PBEsol on rescaled r²SCAN geometries predicts that a free-standing 0.61 nm thick (111) film of CoSi<sub>2</sub> [Fm-3m, #225] (6 atomic planes, both surfaces ending in Si 0.77 Å above the adjacent Co plane as cut) (remark: this method missed its lab check on elements' work functions) has a work function of 5.21 eV.